First-principles data

| crystal | symmetry | method | result |
|---|---|---|---|
| AuCu₂In | P4/mmm | PET-MAD-S 1.6 (machine-learned potential) | shear modulus (Hill average) 31.38 GPa; Young's modulus (Hill average) 86.09 GPa; Poisson's ratio (Hill average) 0.372; longitudinal speed of sound in a polycrystal 3.598 km/s; transverse speed of sound in a polycrystal 1.627 km/s; elastic Debye temperature 219.7 K |
| Ga₂Al₃P₄As | Imm2 | GFN1-xTB (tight binding) | shear modulus (Hill average) 35.81 GPa; Young's modulus (Hill average) 91.37 GPa; Poisson's ratio (Hill average) 0.276; Vickers hardness (empirical estimate) 5.407 GPa; longitudinal speed of sound in a polycrystal 6.024 km/s; transverse speed of sound in a polycrystal 3.352 km/s |
| RbLiCd3O4 | Cm | MACE-MPA-0 (machine-learned potential) | shear modulus (Hill average) 24.42 GPa; Young's modulus (Hill average) 64.44 GPa; Poisson's ratio (Hill average) 0.319; longitudinal speed of sound in a polycrystal 4.073 km/s; transverse speed of sound in a polycrystal 2.099 km/s; elastic Debye temperature 275.2 K |
| TaNbC₂ | I4₁/amd | PET-OMat-S (machine-learned potential) | shear modulus (Hill average) 169.5 GPa; Young's modulus (Hill average) 428.3 GPa; elastic constant C11 624.1 GPa; elastic constant C12 143.8 GPa; elastic constant C13 140.2 GPa; elastic constant C33 621.9 GPa |
| YScIn2N4 | I4/mmm | PET-OMat-S+D3(BJ) (machine-learned potential) | shear modulus (Hill average) 110.4 GPa; Young's modulus (Hill average) 271.9 GPa; elastic constant C11 309.5 GPa; elastic constant C12 92.47 GPa; elastic constant C13 104.4 GPa; elastic constant C33 297.5 GPa |
| Zn₄S₂SeTe | Pm | PET-MAD-S 1.6+D3(BJ) (machine-learned potential) | shear modulus (Hill average) 29.17 GPa; Young's modulus (Hill average) 76.21 GPa; Poisson's ratio (Hill average) 0.306; longitudinal speed of sound in a polycrystal 4.571 km/s; transverse speed of sound in a polycrystal 2.416 km/s; elastic Debye temperature 286.5 K |
| Pb4Se2STe | Cm | LDA | shear modulus (Hill average) 32.86 GPa; Young's modulus (Hill average) 82.59 GPa; highest zone-centre vibration of the computed cell 176.5 cm⁻¹; Poisson's ratio (Hill average) 0.257; longitudinal speed of sound in a polycrystal 3.409 km/s; transverse speed of sound in a polycrystal 1.951 km/s |
| Ba₂Sr₂O₃ | Cmm2 | vdW-DF-C09 | shear modulus (Hill average) 9.52 GPa; Young's modulus (Hill average) 26.67 GPa; highest zone-centre vibration of the computed cell 367.7 cm⁻¹; energy of mixing from Ba4O3 and Sr4O3 in the P-43m structure 7.340 meV/atom; Poisson's ratio (Hill average) 0.400; longitudinal speed of sound in a polycrystal 3.672 km/s |
| CsRb₃Pt₂H₄ | Amm2 | PET-MAD-S 1.6 (machine-learned potential) | shear modulus (Hill average) 9.93 GPa; Young's modulus (Hill average) 25.20 GPa; highest zone-centre vibration of the computed cell 1985 cm⁻¹; Poisson's ratio (Hill average) 0.270; longitudinal speed of sound in a polycrystal 2.389 km/s; transverse speed of sound in a polycrystal 1.341 km/s |
| Sc2SrSnO6 | R3 | SevenNet-0 (machine-learned potential) | shear modulus (Hill average) 57.07 GPa; Young's modulus (Hill average) 150.2 GPa; elastic constant C11 237.0 GPa; elastic constant C12 115.0 GPa; elastic constant C13 85.78 GPa; elastic constant C33 189.2 GPa |
| Pb₃GeSe₄ | P4/mmm | PET-OMat-S (machine-learned potential) | shear modulus (Hill average) 23.91 GPa; Young's modulus (Hill average) 61.63 GPa; elastic constant C11 80.54 GPa; elastic constant C12 52.03 GPa; elastic constant C13 14.43 GPa; elastic constant C33 114.8 GPa |
| In2GaAsSb2 | P3m1 | PBEsol | shear modulus (Hill average) 24.12 GPa; Young's modulus (Hill average) 62.15 GPa; elastic constant C11 84.23 GPa; elastic constant C12 32.99 GPa; elastic constant C13 28.23 GPa; elastic constant C33 93.08 GPa |
| Sr₂AgO₄ | I4/mmm | MACE-MPA-0 (machine-learned potential) | shear modulus (Hill average) 44.18 GPa; Young's modulus (Hill average) 114.9 GPa; elastic constant C11 156.3 GPa; elastic constant C12 47.74 GPa; elastic constant C13 66.50 GPa; elastic constant C33 204.8 GPa |
| AuBiOTe | P4/nmm | MACE-MPA-0 (machine-learned potential) | shear modulus (Hill average) 23.34 GPa; Young's modulus (Hill average) 62.92 GPa; elastic constant C11 112.4 GPa; elastic constant C12 61.27 GPa; elastic constant C13 51.51 GPa; elastic constant C33 81.04 GPa |
| Pt₂SSe₂Te | P3m1 | BEEF-vdW | shear modulus (Hill average) 15.87 GPa; Young's modulus (Hill average) 39.16 GPa; elastic constant C11 114.3 GPa; elastic constant C12 36.21 GPa; elastic constant C13 8.73 GPa |
| SrAgIn₂Sn | I4mm | SevenNet-0 (machine-learned potential) | shear modulus (Hill average) 6.81 GPa; Young's modulus (Hill average) 19.27 GPa; elastic constant C11 43.73 GPa; elastic constant C12 33.15 GPa; elastic constant C13 34.08 GPa; elastic constant C33 56.86 GPa |
| Al₃InN₄ | P-43m | r²SCAN | shear modulus (Hill average) 105.5 GPa; Young's modulus (Hill average) 267.3 GPa; highest zone-centre vibration of the computed cell 702.5 cm⁻¹; energy of mixing from AlN and InN in the F-43m structure 61.19 meV/atom; Poisson's ratio (Hill average) 0.267; Vickers hardness (empirical estimate) 15.92 GPa |
| Sr2CN2F2 | P-3m1 | SevenNet-l3i5 (machine-learned potential) | shear modulus (Hill average) 20.32 GPa; Young's modulus (Hill average) 54.66 GPa; elastic constant C11 87.52 GPa; elastic constant C12 35.32 GPa; elastic constant C13 43.81 GPa; elastic constant C33 113.8 GPa |
| Au4AgSn3 | Pmm2 | PET-OMat-S (machine-learned potential) | shear modulus (Hill average) 11.36 GPa; Young's modulus (Hill average) 32.44 GPa; Poisson's ratio (Hill average) 0.428; longitudinal speed of sound in a polycrystal 2.831 km/s; transverse speed of sound in a polycrystal 1.005 km/s; elastic Debye temperature 119.4 K |
| OsPdP | F-43m | PET-OMat-S (machine-learned potential) | shear modulus (Hill average) 85.23 GPa; Young's modulus (Hill average) 226.8 GPa; elastic constant C11 442.6 GPa; elastic constant C12 113.2 GPa; elastic constant C44 53.03 GPa; Poisson's ratio (Hill average) 0.331 |
| TiSiSb | P4/nmm | PET-MAD-S 1.6 (machine-learned potential) | shear modulus (Hill average) 81.96 GPa; Young's modulus (Hill average) 194.3 GPa; elastic constant C11 174.5 GPa; elastic constant C12 80.56 GPa; elastic constant C13 56.26 GPa; elastic constant C33 190.8 GPa |
| MgZn₃Zr₄Bi₄ | I4mm | PET-OMAD-S (machine-learned potential) | shear modulus (Hill average) 30.15 GPa; Young's modulus (Hill average) 78.12 GPa; highest zone-centre vibration of the computed cell 281.5 cm⁻¹; energy of mixing from MgZrBi and ZnZrBi in the P4/nmm structure 13.05 meV/atom; Poisson's ratio (Hill average) 0.296; longitudinal speed of sound in a polycrystal 3.456 km/s |
| Mg₂Ge₂AsP₃ | C2 | MACE-MPA-0 (machine-learned potential) | shear modulus (Hill average) 22.93 GPa; Young's modulus (Hill average) 61.89 GPa; highest zone-centre vibration of the computed cell 345.3 cm⁻¹; energy of mixing from MgGeP2 and MgGeAs2 in the I-42d structure -0.092 meV/atom; Poisson's ratio (Hill average) 0.349; longitudinal speed of sound in a polycrystal 5.511 km/s |
| CdHg3Zn2Se6 | Cm | Stillinger-Weber (force field) | shear modulus (Hill average) 22.87 GPa; Young's modulus (Hill average) 60.51 GPa; highest zone-centre vibration of the computed cell 312.9 cm⁻¹; energy of mixing from Hg2ZnSe3 and Cd2ZnSe3 in the P3m1 structure 0.149 meV/atom; Poisson's ratio (Hill average) 0.323; longitudinal speed of sound in a polycrystal 3.535 km/s |